Simulation summary

* orthorhombic YRhPdAu (Pmmm): DFT-r2SCAN field gradient Vzz (Au) -15.1 ×10²¹ V/m², field gradient's asymmetry (Au) 0.46, quadrupole coupling size (Au) 199 MHz, highest NQR line (Au) 103 MHz